monoclinic CeNpBr6 (No. 12) was studied in r2SCAN+rVV10, where its minimum Np–Br interatomic distance equals 2.88 Å and its minimum Ce–Br interatomic distance equals 2.90 Å.
orthorhombic La2AuN (No. 62) was studied in r2SCAN+rVV10, where its minimum La–N interatomic distance equals 2.24 Å and its minimum La–Au interatomic distance equals 3.11 Å.
Within r2SCAN+rVV10, monoclinic Rb2SiSe2S (No. 12) is found to have a minimum Si–S interatomic distance of 2.20 Å, a minimum Si–Se interatomic distance of 2.22 Å and a minimum Rb–Se interatomic distance of 3.35 Å.
monoclinic CeAgCl6 (No. 12) was studied in r2SCAN+rVV10, where its minimum Ag–Cl interatomic distance equals 2.47 Å and its minimum Ce–Cl interatomic distance equals 2.55 Å.
Within r2SCAN+rVV10, monoclinic NiRhSb6 (No. 12) is found to have a minimum Ni–Sb interatomic distance of 2.56 Å and a minimum Rh–Sb interatomic distance of 2.61 Å.
Within r²SCAN, Y2Rh3AuGe4 (P-4m2) is found to have a minimum Rh–Ge interatomic distance of 2.38 Å, a minimum Au–Ge interatomic distance of 2.56 Å and a minimum Y–Rh interatomic distance of 3.21 Å.
Within r2SCAN+rVV10, trigonal RbSrBiBr6 (No. 163) is found to have a minimum Bi–Br interatomic distance of 2.87 Å, a minimum Sr–Br interatomic distance of 3.04 Å and a minimum Rb–Br interatomic distance of 3.38 Å.
monoclinic Rb2NpSnSe4 (No. 10) was studied in r2SCAN+rVV10, where its minimum Np–Se interatomic distance equals 2.80 Å, its minimum Sn–Se interatomic distance equals 2.99 Å and its minimum Rb–Se interatomic distance equals 3.36 Å.
Within r2SCAN+rVV10, monoclinic C12H10Br2FeN2O6 (No. 14) is found to have a minimum Fe–O interatomic distance of 2.09 Å.
cubic LaMgAuSn (No. 216) was studied in r²SCAN, where its minimum La–Au interatomic distance equals 3.19 Å, its minimum La–Sn interatomic distance equals 3.19 Å and its minimum Mg–Au interatomic distance equals 3.19 Å.
Within r²SCAN, rhombohedral V12Ni (No. 166) is found to have a distance between nearest vanadium atoms of 2.28 Å and a minimum V–Ni interatomic distance of 2.46 Å.
trigonal Ac3Cu2GaO9 (No. 164) was studied in r²SCAN, where its minimum Cu–O interatomic distance equals 1.96 Å, its minimum Ga–O interatomic distance equals 1.96 Å and its minimum Ac–O interatomic distance equals 2.77 Å.
monoclinic LaMg3Si2 (No. 12) was studied in r²SCAN, where its minimum Mg–Si interatomic distance equals 2.59 Å and its minimum La–Si interatomic distance equals 3.20 Å.
Within r2SCAN+rVV10, Sc4NIBr4 (C2/m) is found to have a minimum Sc–N interatomic distance of 2.14 Å, a minimum Sc–Br interatomic distance of 2.69 Å and a minimum Sc–I interatomic distance of 3.07 Å.
rhombohedral ZrV6Sn4 (No. 166) was studied in r²SCAN, where its distance between nearest vanadium atoms equals 2.52 Å, its minimum V–Sn interatomic distance equals 2.74 Å and its minimum Zr–Sn interatomic distance equals 2.84 Å.
hexagonal YZrPd4Al2 (No. 187) was studied in r²SCAN, where its minimum Pd–Al interatomic distance equals 2.59 Å, its minimum Zr–Pd interatomic distance equals 2.86 Å and its minimum Y–Pd interatomic distance equals 2.95 Å.